Simulation summary

We ran BEEF-vdW on a (110)-oriented surface of YSc2Al (P4mm) (d_slab = 4.7 Å) and found that its density of states N(E) averaged over approximately E_F ± 0.2 eV is 1.677 states/eV per atom. When Au2Al (I4_1/amd) is calculated with DFT-PBEsol, the density of states N(E) averaged over approximately E_F ± 0.2 eV is 0.307 states/eV per atom. When the (010) surface of Pd4Au3 (Immm) (9.9 Å film) is calculated with BEEF-vdW, the density of states N(E) averaged over approximately E_F ± 0.2 eV is 1.167 states/eV per atom. When a (10-10)-oriented surface of Ca2Pd6Ge3 (P-62m) (d_slab = 12.6 Å) is calculated with DFT-PBEsol, the density of states N(E) averaged over approximately E_F ± 0.2 eV is 0.449 states/eV per atom. When LaScAl2 (P4/mmm) is calculated with DFT-PBEsol, the density of states N(E) averaged over approximately E_F ± 0.2 eV is 0.527 states/eV per atom and the Fermi velocity averaged over the Fermi surface is 4.009 10⁵ m/s. We ran DFT-PBEsol on a (100)-oriented surface of BaAgSn (P4/nmm) (d_slab = 9.7 Å) and found that its density of states N(E) averaged over approximately E_F ± 0.2 eV is 0.742 states/eV per atom. When a (100)-oriented surface of Sr2MnO3Cl (P4/nmm) (d_slab = 9.6 Å) is calculated with r2SCAN+rVV10, the density of states N(E) averaged over approximately E_F ± 0.2 eV is 0.102 states/eV per atom, the spin polarization near E_F is 100 % and the max. atomic spin moment m_s is 3.419 μB. When a (100)-oriented surface of BaAgGa3 (I4mm) (d_slab = 9.0 Å) is calculated with hybrid DFT (HSE06) (remark: doubtful), the density of states N(E) averaged over approximately E_F ± 0.2 eV is 0.521 states/eV per atom.